* rutile hafnium dioxide: PET-MAD-S 1.6 (machine-learned potential) ΔE (vs. Pca21 phase) 19.74 meV/atom